At the r²SCAN level, N on B's site in BN (F-43m) (charge 0, C3v symmetry) shows a mean distance from N to 3 N neighbours (for the defect's N) of 1.440 Å and a net spin moment of 0 μB. According to r²SCAN, N on Al's site in wurtzite AlN (P63mc) (charge +3, Cs symmetry) has a mean distance from N to 3 N neighbours (for the defect's N) of 1.371 Å and a net spin moment of 1 μB.